r2SCAN gives a near-interface O vacancy in the nitrided SiO2/4H-SiC system on the polar (0001) and (000-1) faces (2.3 Å into the amorphous SiO2 from interface 1, the Si face, (0001), of 4H-SiC against nitrided SiO2, total charge 0, reaction: among the atoms of Si-Si + HF, a step that breaks Si-Si and F-H and forms Si-H, Si-H and Si-F) (remark: one path at one site in one model; a more direct path may be much lower; not checked against measurements) an energy of the transition state relative to the neutral site alone and HF in the gas of 1.60 eV.